{"formula": "KNbO3", "sg": "Pm-3m", "case": "+1% uniaxial strain along [001]", "xc": "HSE06 hybrid DFT", "remark": "doubtful: two programs disagree under PBEsol", "imaginary part of the refractive index at 193 nm": 1.250}
{"formula": "tetragonal GeCO4", "sg": "#82", "xc": "G0W0+BSE", "imaginary part of the refractive index at 193 nm": 0.000}
{"formula": "tetragonal Yb4Bi2O", "sg": "#139", "xc": "DFT (PBEsol)", "imaginary part of the refractive index at 193 nm": 1.838}
{"formula": "trigonal Mg2SiSe4", "sg": "#164", "xc": "DFT (PBEsol)", "imaginary part of the refractive index at 193 nm": 2.201}
{"formula": "rhombohedral ordered Cd0.25Zn0.75O", "sg": "#166", "xc": "DFT (PBEsol)", "imaginary part of the refractive index at 193 nm": 0.853}
{"formula": "rhombohedral SrAl2PtO6", "sg": "#148", "xc": "DFT (PBEsol)", "imaginary part of the refractive index at 193 nm": 0.975}
{"formula": "monoclinic CuPdCo2O4", "sg": "#10", "xc": "r2SCAN meta-GGA", "remark": "doubtful: two programs disagree under PBEsol", "imaginary part of the refractive index at 193 nm": 1.572}
{"formula": "tetragonal Cs3H2F", "sg": "#139", "xc": "DFT (PBEsol)", "imaginary part of the refractive index at 193 nm": 0.733}
{"formula": "trigonal CsKGe2P2", "sg": "#156", "xc": "DFT (PBEsol)", "imaginary part of the refractive index at 193 nm": 2.140}
{"formula": "trigonal SrHfP2O8", "sg": "#147", "xc": "DFT (PBEsol)", "imaginary part of the refractive index at 193 nm": 0.559}
{"formula": "monoclinic Te2O2SeS", "sg": "#6", "xc": "rev-vdW-DF2", "remark": "doubtful: it relaxed to a cell whose proportions differ from the given one's by over 8%", "imaginary part of the refractive index at 193 nm": 1.466}
{"formula": "monoclinic AsSeCl", "sg": "#11", "xc": "vdW-DF2", "imaginary part of the refractive index at 193 nm": 1.339}
{"formula": "Ti4Rh4Bi3As", "sg": "P-43m", "xc": "SOGGA", "imaginary part of the refractive index at 193 nm": 1.840}
{"formula": "orthorhombic MgHF", "sg": "#31", "xc": "G0W0+BSE", "imaginary part of the refractive index at 193 nm": 0.000}
{"formula": "hexagonal barium rhodate", "sg": "#194", "xc": "TPSS", "remark": "doubtful", "imaginary part of the refractive index at 193 nm": 1.095}
{"formula": "monoclinic Sr2CaCl6", "sg": "#12", "xc": "DFT (PBEsol)", "imaginary part of the refractive index at 193 nm": 0.703}